ThSe2Br2 (C2/m) by r2SCAN+rVV10 => NN Se–Se separation 2.36 angstrom, closest Th–Br contact distance 2.93 angstrom
Ca2GeB2O7 (P-42_1m, #113), (101) face, top layer O (out of BO3), then Ca, BO2 (out of BO3) and GeO by r²SCAN => occupied surface-state energy relative to the VBM 0.20 eV, bulk CBM minus lowest unoccupied surface-state energy 0.75 eV, isotropic surface stress f (tensile positive) 0.6 N/m
Nb2AuSn (I4/mmm, #139), (001) face, top layer a half-occupied layer of AuSn, then 2 Nb by r²SCAN => work function 4.72 eV
příbramite (CuSbSe2) (Pnma), Te on Sb's site by DD-RSH-CAM (remark: further charges may be stable) => (+/-) defect level above the top of the valence band 0.65 eV, (+/-) defect level below the bottom of the conduction band 0.66 eV